Calculated properties

GGA-PBEsol predicts that tetragonal BiAg2BaAs (space group P4/nmm, #129) has a ΔEf of -0.49 eV/atom.

PET-OMAD-S (machine-learned potential) predicts that hexagonal AuKCl2 (space group P63/mmc, #194) (remark: without LO-TO splitting) has a highest phonon wavenumber at q = 0 (without LO–TO splitting) of 358 cm-1.

rev-vdW-DF2 gives a (10-10)-oriented surface of hexagonal AlZn3Sc2 (space group P63/mmc, #194) (4.5 Å film) a density of states within about 0.2 eV of the Fermi energy of 1.186 states/eV per atom.

HSE predicts that a (11-20)-oriented surface of rhombohedral ZnCuBa2 (space group R3m, #160) (6.7 Å film) (remark: doubtful) has a density of states within about 0.2 eV of the Fermi energy of 0.830 states/eV per atom.

PBEsol+D3(BJ) gives As substituting for P in RbK2P (space group Fm-3m) (1 in 8) a substitution energy of -0.36 eV.

r²SCAN predicts that cubic Tm (thulium) (space group Fm-3m, #225) has a magnetic moment per atom of 1.64 μB per atom. Measurements on Tm (phase not stated) find a saturation moment per atom of 7.14 μB (single crystal, 0 K, low-temperature saturation in applied field).

MS1 gives monoclinic CrNbHfN3 (space group C2/m, #12) (remark: not the ground state; doubtful: it includes the strain energy of another functional's geometry) a ΔEf of -1.09 eV/atom.

r2SCAN+D3(BJ)-ATM predicts that Cu2HfS3 (space group P21/m) has a volume of 18.7 Å³/atom.